Simulation summary

- Hg3BeSe4 in I-42m: HSEsol computed band gap 0.75 eV
- Li4Bi2O5 in P-1: HSE06 computed least direct gap 3.59 eV
- NbSe2I2 in C2/m: r²SCAN+rVV10 lattice thermal conductivity along a at 300 K by the Boltzmann equation in r2SCAN 3.08 W/(m K), lattice thermal conductivity along b at 300 K by the Boltzmann equation in r2SCAN 4.11 W/(m K), lattice thermal conductivity along c at 300 K by the Boltzmann equation in r2SCAN 0.95 W/(m K), free path beyond which half of the heat is carried at 300 K by the Boltzmann equation in r2SCAN 44.0 nm, mean lattice thermal conductivity with one isotope of each element at 300 K by the Boltzmann equation in r2SCAN 2.64 W/(m K), share of the heat-carrying phonons' scattering that is by four-phonon collisions at 300 K by the Boltzmann equation in r2SCAN 6.5 %
- NbCuGa in Amm2: r2SCAN formation energy -0.27 eV per atom
- MgIn2Bi in P4/mmm, (001) surface: r²SCAN+rVV10 surface energy 0.44 J/m²
- (101) double perovskite Sr2CuTeO6 surface: r2SCAN ionization potential 5.05 eV
- Ba2CaP2 in Cmc21: HSE06 computed band gap 1.63 eV
- ThNBr in P4/nmm: r2SCAN electronic permittivity by r2SCAN 5.38